Simulation summary

DD-r2SCAN run on Si, N–Ni complex (N_Si–Ni_i), overall spin moment 0 μB when the defect charge is +1, 1 μB when it is 0, metastable arrangement when it is 0 (remark: such values missed their lab check) finished: relaxation energy in charge state +1, from the equilibrium geometry of charge state 0 = 0.27 eV, SHR in charge state +1, from the geometry of charge state 0 = 16, effective phonon frequency ħΩ for charge state +1 in the +1/0 configuration coordinate diagram = 16 meV, relaxation energy in charge state 0, from the equilibrium geometry of charge state +1 = 0.20 eV, SHR in charge state 0, from the geometry of charge state +1 = 13, effective phonon frequency ħΩ for charge state 0 in the +1/0 configuration coordinate diagram = 16 meV
HISS run on monoclinic HfO2, Sr–Li complex (Sr_Hf–Li_i), total magnetic moment 1 μB for q = +2 and 0 μB for q = +1 (remark: such values missed their lab check) finished: relaxation energy in charge state +2, from the equilibrium geometry of charge state +1 = 1.35 eV, SHR in charge state +2, from the geometry of charge state +1 = 41, effective phonon frequency ħΩ for charge state +2 in the +2/+1 configuration coordinate diagram = 29 meV, relaxation energy in charge state +1, from the equilibrium geometry of charge state +2 = 1.50 eV, SHR in charge state +1, from the geometry of charge state +2 = 44, effective phonon frequency ħΩ for charge state +1 in the +2/+1 configuration coordinate diagram = 30 meV